Computed values

hydroxylated monoclinic HfO2(-111), with 2.3 terminal OH and 2.3 bridging OH per nm², band of the O-H stretch of OH bonded to Hf (one mode per cell) at the reacting site before the step O-H* + O-Hf(OH)3* → (O)2Hf(OH)2* + H2O (earlier: HfCl4 binds at O-H and loses Cl as HCl, then H2O replaces the grafted group's Cl with OH, releasing HCl (three times)), 1.3 nm² cell by GGA-PBEsol (remark: such values missed their lab check in r2SCAN+rVV10) → harmonic wavenumber 3844 cm-1
α-cristobalite SiO2(101) with 4.9 single silanols per nm², band of the antisymmetric C-H stretch of CH2 bonded to C and N (one mode per cell) at the reacting site after the step O-H* + Hf(NEt2)4 → O-Hf(NEt2)3* + HNEt2, 1.6 nm² cell by rev-vdW-DF2 (remark: such values missed their lab check in r2SCAN+rVV10; the product may have lower forms) → harmonic wavenumber 2961 cm-1